First-principles data

r²SCAN+rVV10 run on ordered CuI0.5Cl0.5 (P-3m1, no. 164) finished: energy separation between the highest and second-highest valence bands at the VBM k-point = 0.00 eV, minimum interband spacing to the next-higher band over near-edge electron states = 1.29 eV, minimum splitting between the top two valence bands near the VBM = 0.00 eV
r²SCAN+rVV10 run on CsAu2Bi (P4/nmm) finished: m*_DOS,e = 0.21 mₑ, minimum directional electron effective mass = 0.14 mₑ, electron effective mass in the heaviest direction = 0.50 mₑ, CB to CB+1 separation ΔE at the CBM k-point = 0.40 eV, DOS effective mass m_d* for holes = 1.91 mₑ, hole effective mass in the lightest direction = 0.41 mₑ